Simulation summary

* Cu6Co3Ti2Zr (Fmmm): LDA electronic DOS in a window of about ±0.4 eV centered on the Fermi energy 0.422 states/eV per atom
* La2PtPd3Al4 (P-4m2), Ni substituting for Al (site 2 of 3), 1 in 16: r2SCAN+rVV10 ΔE_sub 1.41 eV
* Pd2IrLa3Mg3 (P-62m), (10-10) facet, 19.4 Å film: r2SCAN (remark: doubtful: it includes the strain energy of another functional's geometry) surface formation energy 0.98 J/m2
* Sn4CaSe6, (100)-cut slab, about 9 Å thick (on the ordered crystal's own axes): PBEsol workfunction 4.86 eV
* Fe3N2 (Pnma), (001) surface, 11.0 Å film: HSE06 net magnetic moment μ 1.80 μB/atom
* Sb2SeTe2 (P-1): LAK conduction-band effective mass 0.13 m_0
* ordered Sc0.75Al0.25N (P2/m): PBEsol calculated E_gap (HOMO-LUMO) 0.151 eV
* Al5Ni3Pt2 (P4/mmm), (1 1 0) facet, 6.3 Å film: optPBE-vdW electronic DOS in a window of about ±0.2 eV centered on the Fermi energy 0.455 states/eV per atom
* Ag2ZnSnS3Te (P1), P substituting for Te, 1 in 4: r2SCAN+rVV10 total spin magnetic moment of the cell 0.995 μB, largest local spin magnetic moment μ_spin 0.252 μB
* GaBiTeO6 (P312), (11-20) facet, 10.4 Å film: TM CBM depth below vacuum 4.57 eV
* PtVNb6 (I4/mmm): PET-OMAD-S (machine-learned potential) c44 42.88 GPa, Poisson's ratio from the Hill-averaged bulk and shear moduli 0.374, polycrystalline longitudinal sound velocity 4.834 km/s, transverse acoustic velocity vT in polycrystalline form 2.166 km/s, Debye characteristic temperature from elastic data 284.7 K
* Cu2Sr3O5 (Immm), (0 1 0) facet, 5.9 Å film: PBEsol ionization potential 3.49 eV